| Formula | Space group | Functional | Result | lab value |
|---|---|---|---|---|
| cubic cesium nickel iodide (CsNiI₃) | Pm3̄m, No. 221 | r2SCAN+U | crystallographic density D_x 5.24 g/cm³; energy above the convex hull of competing phases 87 meV/atom | - |
| γ''-NbNi3 | I4/mmm | PBE | crystallographic density D_x 9.00 g/cm³; energy above the convex hull of competing phases 7 meV/atom; atomization energy per atom 5.62 eV per atom; total DOS at the Fermi energy 0.42 per eV per atom | - |
| monoclinic CuFeO(PO₄) | C2/c, No. 15 | r2SCAN+rVV10 | crystallographic density D_x 4.40 g/cm³; atomization energy per atom 5.16 eV per atom | - |
| orthorhombic Fe₂Se₃ (iron(III) selenide) | Pmmn, No. 59 | r2SCAN | crystallographic density D_x 4.61 g/cm³; atomization energy per atom 3.73 eV per atom | - |
| tetragonal scandium rhodium beryllium boride (Sc₂Rh₅BeB₂) | P4/mbm, No. 127 | PBE | crystallographic density D_x 8.30 g/cm³; energy above the convex hull of competing phases -54 meV/atom; atomization energy per atom 6.14 eV per atom; total DOS at the Fermi energy 0.44 per eV per atom | - |
| CdTe | Pm-3n | r2SCAN+rVV10 | crystallographic density D_x 4.60 g/cm³; energy above the convex hull of competing phases 153 meV/atom; atomization energy per atom 2.28 eV per atom | CdTe (F-43m): cohesive energy = 94.6 kcal/mol (atomization energy per formula unit); CdTe (cubic, F-43m): density = 5.85 g/cm³ |
| cubic sodium boride (NaB₁₂) | Fm3̄m, No. 225 | PBE | crystallographic density D_x 2.42 g/cm³; energy above the convex hull of competing phases 157 meV/atom; atomization energy per atom 5.75 eV per atom; total DOS at the Fermi energy 0.38 per eV per atom | - |
| monoclinic SiB₆O₁₁ | C2, No. 5 | r2SCAN | crystallographic density D_x 1.10 g/cm³; energy above the convex hull of competing phases 34 meV/atom; atomization energy per atom 6.65 eV per atom | - |